First-principles data

Task: estimate the RPBE at r²SCAN's lattice result for the carbon-germanium pair (C<sub>O</sub>–Ge<sub>Ga</sub>) in β-Ga<sub>2</sub>O<sub>3</sub> (charge -1, at a 4-fold site of O and a 4-fold site of Ga, Cs symmetry, local vibrational mode: the only one, mainly a stretch of Ge-C) (remark: its lab check passed, but had no case like this).
Answer: ω<sub>harm</sub> 950 cm-1

Q: What does PBE0-D3(BJ) give for gaseous MoO?
A: The Mo-O bond distance, center to ligand is 1.682 Å, the IAO charge on the central Mo is 0.59 e and the Bader charge of the central Mo atom is 0.84 e.